First-principles data

Crystal	Case	Method	Remark	Stable charge with the Fermi level at the VBM of Ge [e]	Stable charge with the Fermi level at the CBM of Ge [e]
a Ge vacancy near the interface of Al2O3 on Ge(001)	0.6 Å into the Ge from interface 1, the upper (001) face of Ge against Al2O3, at a site bonded to 2 Ge + 2 O	HISS	one site in one model; shallow levels aren't counted; the defect moves or rebonds away from this site; includes a wider rearrangement of the stack; the carrier is trapped on other atoms nearby; its rebonding leaves an atom further out short of a bond	0.00	-4